DD-PBE0 on HSE06 geometries predicts that As on Si's site next to Si on C's site in 4H-SiC (P63mc) (4H polytype, charge 0, spin 1/2, on the hexagonal site of C and the quasi-cubic site of Si, about Cs symmetry, nucleus: C with 4 Si at 1.87 to 1.90 Å, 3.38 Å from the atom with the most spin) (remark: this charge is never the stable one) has an A_iso(¹³C) of 31.3 MHz, a dipolar part of the ¹³C hyperfine interaction, (A∥ − A_iso)/2 of 0.42 MHz and a Voronoi spin population of the atom of 0.008 electrons.